Simulation summary

| crystal | space group | system | measured | theory | remark | result |
|---|---|---|---|---|---|---|
| 3C-GaP | - | biaxial ε_∥ = -1.5%, (001) plane | unstrained GaP (F-43m): hole mass 0.5 m_e (298 K) | PBE+D3(BJ) | - | direction-averaged hole mass m_h (harmonic mean) 0.218 m_e |
| CdCaC2O6 | R-3, #148 | - | - | DFT-PBE | - | direction-averaged hole mass m_h (harmonic mean) 2.141 m_e |
| zinc blende BP | F-43m, #216 | - | - | DFT (LDA) | - | direction-averaged hole mass m_h (harmonic mean) 0.284 m_e |
| LiKTe | P4/nmm, #129 | under 4 GPa pressure | - | mBJ+SOC | doubtful | direction-averaged hole mass m_h (harmonic mean) 0.821 m_e |
| AgScO2 | P63/mmc, #194 | - | - | AM05 | - | direction-averaged hole mass m_h (harmonic mean) 1.713 m_e |
| rock salt BaSe | - | -1% axial strain in the [110] direction | - | PBEsol+SOC | - | direction-averaged hole mass m_h (harmonic mean) 0.399 m_e |
| Rb2O6IBr | R3m, #160 | - | - | DFT-PBEsol | - | direction-averaged hole mass m_h (harmonic mean) 1.348 m_e; Hill-averaged shear modulus G_H 15.33 GPa; modulus of elasticity (Hill average) 37.50 GPa; stiffness matrix element C11 48.36 GPa; stiffness matrix element C12 14.15 GPa; stiffness matrix element C13 12.78 GPa |
| sulvanite NbCu3Se4 | P-43m, #215 | - | - | DFT-PBEsol | - | direction-averaged hole mass m_h (harmonic mean) 0.581 m_e |
| parascandolaite (MgKF3) | - | under 3 GPa pressure | - | PBEsol+D3(BJ) | doubtful | direction-averaged hole mass m_h (harmonic mean) 2.312 m_e |
| zinc-blende CdTe | F-43m | +1% biaxial strain in the (001) plane | unstrained CdTe (zincblende, F-43m): hole mass 0.66 m_e | GLLB-SC | - | direction-averaged hole mass m_h (harmonic mean) 0.194 m_e |
| MgCaS2 | P4/mmm, #123 | - | - | DFT-PBEsol | - | direction-averaged hole mass m_h (harmonic mean) 0.438 m_e; highest Γ-point phonon frequency of the simulation cell 321.3 cm-1; alloy formation enthalpy from the Fm-3m parent compounds CaS and MgS 71.15 meV/atom |
| AlSrGeH | P3m1, #156 | biaxial ε_∥ = -1%, (0001) plane | - | GLLB-SC | - | direction-averaged hole mass m_h (harmonic mean) 0.263 m_e |
| WSeTe | R3m, #160 | - | - | PBE+D3(BJ) | - | direction-averaged hole mass m_h (harmonic mean) 0.959 m_e |
| BiCs3 | Fm-3m, #225 | - | - | DFT-PBEsol | - | direction-averaged hole mass m_h (harmonic mean) 0.613 m_e |
| w-BN | - | - | - | DFT-PBEsol | - | direction-averaged hole mass m_h (harmonic mean) 0.692 m_e |
| NaCl-type SrSe | - | - | - | WC | - | direction-averaged hole mass m_h (harmonic mean) 0.403 m_e |
| KH | Fm-3m, #225 | - | - | r²SCAN+rVV10 | - | direction-averaged hole mass m_h (harmonic mean) 1.240 m_e |
| α-GeTe | R3m | -0.8% biaxial strain in the (0001) plane | GeTe (R3m): hole mass 0.3 m_e (2e+20 carriers per cm³, density-of-states) | DFT-r2SCAN | - | direction-averaged hole mass m_h (harmonic mean) 0.179 m_e; strain energy 1.098 meV/atom; mean in-plane normal stress in the tension-positive convention -0.768 GPa |
| sinoite (Si2N2O) | - | - | - | DFT-PBEsol | - | direction-averaged hole mass m_h (harmonic mean) 2.344 m_e |
| rock-salt CaO | Fm-3m | +1.2% biaxial strain in the (001) plane | - | DFT-PBE | - | direction-averaged hole mass m_h (harmonic mean) 0.870 m_e; strain energy 2.582 meV/atom; mean in-plane normal stress in the tension-positive convention 2.497 GPa |
| LaKS2 | R-3m, #166 | - | - | TASK | - | direction-averaged hole mass m_h (harmonic mean) 0.948 m_e |
| TlNaO2 | R-3m, #166 | - | - | WC | - | direction-averaged hole mass m_h (harmonic mean) 1.114 m_e |
| rock salt SrS | Fm-3m, #225 | +0.5% axial strain in the [001] direction | - | DFT-PBEsol | - | direction-averaged hole mass m_h (harmonic mean) 0.503 m_e; Hill-averaged shear modulus G_H 34.38 GPa; modulus of elasticity (Hill average) 84.65 GPa; strain energy 0.225 meV/atom; uniaxial stress σ (positive in tension) 0.574 GPa |
| TaNaN2 | R-3m, #166 | -2.4% biaxial strain in (11-20), no Poisson relaxation | - | DFT-PBEsol | - | direction-averaged hole mass m_h (harmonic mean) 0.347 m_e; strain energy 16.46 meV/atom; mean in-plane normal stress in the tension-positive convention -9.632 GPa |